Simulation summary

formula & space group & system & theory & remark & result \\
\hline
3C-silicon carbide & F$\bar{4}$3m & N-on-C substitution complexed with a missing Si atom, minimum-energy configuration at every charge state & DFT (r2SCAN) & the spin is unsure; not checked against measurements & relaxation volume for q = +1, E$_F$ at the VBM 0.5 Å³; V$_{rel}$ (q = +1, E$_F$ = CBM) 0.0 Å³; lowest (most negative or least positive) strain derivative of the formation energy among defect orientations, (001) biaxial tension, charge state +1, Fermi level at the valence band maximum -11 meV/%; biaxial strain coefficient of the defect formation energy ((001) plane, tensile positive), highest value over all orientations, charge state +1, Fermi energy at the valence-band edge -8 meV/%; minimum ∂E$_{form}$/∂ε over orientations, uniaxial tension along [110] with lateral relaxation, charge state +1, Fermi level at E$_v$ -45 meV/%; max ∂E$_{form}$/∂ε for [110] uniaxial stress, tension positive, maximum taken over orientations, charge state q = +1, ε$_F$ = VBM 37 meV/% \\
H-covered Si(001)-2×1 & - & reaction Si(SiH3)4(g) + H* → Si(SiH3)3* + SiH4(g) (exchange with a surface group; the two bonds swap partners) at a surface Si atom, 2.36 nm² cell & r2SCAN+rVV10 & its k-points omit Γ, so the gap may be too wide & highest occupied level of the slab relative to the vacuum level before the reaction -5.38 eV; energy of the slab's lowest unoccupied state relative to the vacuum level before reaction -3.40 eV; highest occupied level of the slab relative to the vacuum level after the reaction and removal of any gaseous product -5.39 eV \\
amorphous indium zinc oxide with an atomic In:Zn ratio of 1:2 & - & O atom (bonded to 2 In and 1 Zn; 1.65 Å from the defect) at interstitial H (charge +1; as a hydroxyl; nearest metals Zn at 2.2 Å, Zn at 2.5 Å, In at 2.6 Å, In at 2.6 Å and In at 2.8 Å) & LAK on r2SCAN geometries & such values missed their lab check; a learned potential made the glass & electric quadrupole coupling constant C_Q of the O-17 nucleus 3.36 MHz \\
reaction Al(dmap)* → Al* + dmap* on Al/Cu-terminated η2-CuAl(001) (axes b < c < a) & - & dmap: 1-dimethylamino-2-propoxide & harmonic transition-state theory on rev-vdW-DF2 & this method missed its lab check on barriers; DFT didn't follow the whole path & log10 of the rate constant of the forward reaction in s⁻¹ at 200 °C -0.3; log10 of the rate constant of the forward reaction in s⁻¹ at 300 °C 2.1; log10 of the rate constant of the forward reaction in s⁻¹ at 400 °C 3.7; log10 of the reverse rate constant in s⁻¹ at 300 °C, per site at unit coverages 4.3 \\
Co_2 on hydroxylated m-HfO$_2$($\bar{1}$11) (2.3 terminal and 2.3 bridging OH groups per nm²) & - & lowest-energy structure found, unreacted with the surface & r2SCAN+rVV10 & this method missed its lab check; the reference is hcp Co, though this method puts fcc lower & formation energy per atom with respect to bulk metal 2.21 eV \\
aqueous half-reaction [TiOF4]²⁻ + H2O + H⁺ + e⁻ ⇌ [TiF4(OH)(H2O)]²⁻ & - & - & PBE0-D3(BJ)/SMD//B3LYP-D4 with 12 explicit outer waters & the method's mean absolute error on like measurements is 0.19 V & standard redox potential (vs. SHE) -0.31 V \\
antipolar orthorhombic (Pbca) HfO$_2$ doped with 6.25 cat.% In, charge-compensated by oxygen vacancies on 1.56% of the O sites & - & coherent with the (111) plane of the polar phase at +2% biaxial strain, in its own most stable orientation, one SQS supercell (Hf$_{30}$In$_2$O$_{63}$) & DFT (PBEsol) & not checked against measurements & short lattice constant of the pseudocubic cell 5.062 Å; intermediate edge length of the pseudocubic cell 5.082 Å; length of the longest pseudocubic cell edge 5.266 Å \\
interstitial O atom in the vicinity of the a-La$_2$O$_3$/a-SiO$_2$ interface & - & defect bonded to 2 La and 1 Si at q = +2 and to 2 La and 1 Si at q = -2, located in amorphous La$_2$O$_3$ 4.4 Å from interface 1 & HISS & one site in one model; a metastable level in HSE06; includes a wider rearrangement of the stack; the defect moves or rebonds away from this site; the same calculation in HSE06 missed its lab check & 0/-1 trap level above the valence band edge of amorphous La$_2$O$_3$ 3.01 eV \\